| formula | space group | system | theory | density of states within about 0.4 eV of the Fermi level [states/eV per atom] |
|---|---|---|---|---|
| orthorhombic chromium tetraboride | Immm | substitutional oxygen impurity at the boron site (O_B), 1 in 24 | HSE06 hybrid DFT | 0.148 |